Calculated properties

| compound | symmetry | functional | luminous transmittance T_lum for a 10 nm thin film [%] | spectral width of the hyperbolic regime [eV] | average interband ε₂ between 800 and 2500 nm |
|---|---|---|---|---|---|
| monoclinic Y6PN2S3 | #12 | r2SCAN | 80 | 0.00 | 14 |
| tetragonal intermetallic Ca8Mg | #139 | r2SCAN | 63 | 0.00 | 22 |
| trigonal LiZrSe2 (lithium zirconium selenide) | #164 | r2SCAN | 55 | 0.89 | 1.1 |
| hexagonal MgIn2As2 (magnesium indium arsenide) | #194 | r2SCAN | 28 | 0.06 | 0.78 |
| CaC2-type LuC2 | - | r2SCAN | 80 | 0.32 | 0.39 |
| orthorhombic Ba4Au3Br (barium gold bromide) | #65 | r2SCAN | 84 | 0.00 | 26 |
| tetragonal intermetallic Sr2MgAg7 | #115 | r2SCAN | 44 | 0.00 | 35 |
| monoclinic Ca2BN | #12 | r2SCAN+rVV10 | 58 | 0.00 | 14 |